DFT results

Formula	Space group	Theory	Result
Mn3RhTe8	R-3m	r2SCAN+rVV10	plasma frequency 3.22 eV; root-mean-square Fermi velocity 5.30 ×10⁵ m/s; ρ_0λ product 26.6 ×10⁻¹⁶ Ω m²; lowest Drude plasma frequency 2.43 eV; ω_p,max 3.55 eV; electrical resistivity times electron mean free path (ρ·λ) for transport along the best axis 22.4 ×10⁻¹⁶ Ω m²
EuNaK2Cl6	R-3m	r2SCAN+rVV10	heat of formation -2.25 eV/atom
Bi2PtSrBa3	Immm	r2SCAN with spin–orbit coupling	valence-band spin splitting 0.00 meV; α (VB spin splitting) 0.00 eV Å; SOC-induced conduction-band spin splitting 0.00 meV; spin-splitting coefficient α_CB 0.00 eV Å
TaSrF7	P21/m	r2SCAN	principal component of the electric field gradient at the strontium site 1.41 ×10²¹ V/m²; Sr quadrupolar asymmetry parameter η_Q 0.97; absolute value of eQV_zz/h at the strontium nucleus 10.4 MHz; highest Sr NQR frequency 1.59 MHz; principal component of the electric field gradient at the tantalum site -8.40 ×10²¹ V/m²; Ta quadrupolar asymmetry parameter η_Q 0.27